We ran r²SCAN on substitutional tin on an tantalum site in a-Ta₃₉Al₁₄N₄₇ (averaged over sites) (remark: not checked against measurements; a learned potential made the glass; some hops don't start from their lowest state; sites were chosen for an easy hop of the host's atom) and found that its binding energy to a neighbouring Ta vacancy (positive if they attract) is 0.13 eV, its barrier to hop into a neighbouring Ta vacancy is 0.57 eV and its activation energy of the vacancy hop relative to Ta's own (barrier difference less binding) is -1.03 eV.